Calculations on the reaction Al(CH3)2Cl2* + Ti(CH3)Cl2* → Ti(CH3)2Cl2* + Al(CH3)Cl2* on Al-terminated Al3Ti(110) with harmonic transition-state theory on r2SCAN+rVV10//rev-vdW-DF2 (remark: the same calculation in rev-vdW-DF2 missed its lab check on barriers; may include the slab's own magnetism; close to its periodic image, so may depend on the cell's size; only an estimate, as no saddle converged) yield a log10 of the forward rate constant in s⁻¹ (200 °C, per site at unit coverages) of 2.4, a log10 of the forward rate constant in s⁻¹ (300 °C, per site at unit coverages) of 3.9 and a log10 of the forward rate constant in s⁻¹ (400 °C, per site at unit coverages) of 5.0.
With harmonic transition-state theory on r2SCAN+rVV10//rev-vdW-DF2, we obtain for Ta(NH2)I4* dissociation to Ta(NH)I4* + H* over ε-TaN(10-11) with N termination (remark: the same calculation in rev-vdW-DF2 missed its lab check on barriers; the barrier may be far too high, as the path may not begin at the reactant's lowest pose) a log10 of the forward rate constant in s⁻¹ (200 °C) of 2.2, a log10 of the forward rate constant in s⁻¹ (300 °C) of 4.0, a log10 of the forward rate constant in s⁻¹ (400 °C) of 5.3 and a log10 of the backward rate constant in s⁻¹ (300 °C, per site at unit coverages) of -6.0.
With harmonic transition-state theory on optB88-vdW//rev-vdW-DF2, we obtain for cyclo[CCHCHCHCHCH]* + O* → cyclo[CCCHCHCHCH]* + OH* on Ru(10-11) (remark: the same calculation in rev-vdW-DF2 missed its lab check on barriers) a log10 of the forward rate constant in s⁻¹ (200 °C, per site at unit coverages) of -2.2, a log10 of the forward rate constant in s⁻¹ (300 °C, per site at unit coverages) of 0.5, a log10 of the forward rate constant in s⁻¹ (400 °C, per site at unit coverages) of 2.5 and a log10 of the backward rate constant in s⁻¹ (300 °C, per site at unit coverages) of 3.4.
With harmonic transition-state theory on rev-vdW-DF2, we obtain for the reaction MoO2(CH3)Br* → MoO2Br* + CH3* on Mo(110) (remark: this method missed its lab check on barriers) a log10 of the forward rate constant in s⁻¹ (200 °C) of 10.0, a log10 of the forward rate constant in s⁻¹ (300 °C) of 10.5, a log10 of the forward rate constant in s⁻¹ (400 °C) of 10.8 and a log10 of the backward rate constant in s⁻¹ (300 °C, per site at unit coverages) of 7.7.